formula & symmetry & case & measured & theory & remark & result \\
\hline
Pt3S4TeSe & Cm & - & - & rev-vdW-DF2 & - & volume per atom 21 Å3/atom \\
Ag$_2$Al$_5$ & No. 12 & - & - & PBEsol & - & bulk modulus B$_0$ 93 GPa \\
wurtzite beryllia & - & - & exciton binding energy = 175 meV (wurtzite), refractive index = 1.719 (bromellite (wurtzite type), at 589 nm) & HSE06+BSE & - & lowest direct exciton binding energy 0.703 eV; energy of the first bright exciton 8.820 eV; refractive index at λ = 589 nm from the Bethe–Salpeter equation 1.798 \\
Y$_3$LiAl$_3$Ge$_2$ & No. 189 & - & - & PET-MAD-S 1.6 (machine-learned potential) & - & elastic stiffness c44 71.71 GPa; Poisson's ratio ν$_H$ in the Hill approximation 0.208; v$_L$ (polycrystal) 5.433 km/s; v$_t$ (polycrystal) 3.298 km/s; Debye temperature derived from elastic moduli 399.0 K \\
Sr3Lu2O5Te & P4/mmm & - & - & HSE06 & - & energy at which optical absorption first reaches 10 per micrometre 4.307 eV; 589 nm reflectivity 12.97 %; optical constant n at 589 nm 2.126; k (589 nm) 0.000; optical constant n at 193 nm 2.176; k (193 nm) 1.182 \\
TiCo2In & Fm-3m & - & - & r2SCAN & doubtful & min. optical phonon freq. at Γ (imag. as negative) 200.8 cm-1 \\
PbCu$_2$O$_2$ & No. 141 & - & - & HSE06 & - & highest Γ-point phonon frequency of the simulation cell 600.1 cm-1 \\
Au$_2$Si & No. 36 & - & - & r2SCAN+rVV10 & - & electronic DOS in a window of about ±0.2 eV centered on the Fermi energy 0.120 states/eV per atom \\
L12 Ni3Sn & Pm-3m & +1.6% uniaxial strain along [001], other dimensions held & - & HSE06 & - & min. optical phonon freq. at Γ (imag. as negative) 135.2 cm-1 \\
BeCdHgS$_3$ & No. 156 & - & - & PBEsol & doubtful & ε(0) 13 \\
CsRbPtH$_2$ & No. 160 & - & - & r2SCAN+rVV10 & - & ΔH$_f$ -0.4 eV per atom \\
Ga3Al3Te2SeS3 & P31m & - & - & optB88-vdW & - & excess enthalpy over a mechanical mixture of P3m1 GaAlTeS and P3m1 GaAlSeS -1.353 meV atom⁻¹ \\
ordered CdS$_{0.2}$Se$_{0.8}$ & No. 82 & - & - & vdW-DF-cx & - & harmonic mean of the directional hole effective masses 0.184 mₑ \\
CsAlS$_2$ & No. 15 & - & - & rev-vdW-DF2 & - & volume per atom 31 Å3/atom \\
Fe$_3$Pt$_3$Sb$_2$As & No. 174 & - & - & r2SCAN & - & calculated electronic band gap 0.0 eV \\
SnSi5 & I-4m2 & - & - & r2SCAN & - & calculated lowest direct bandgap 0.476 eV \\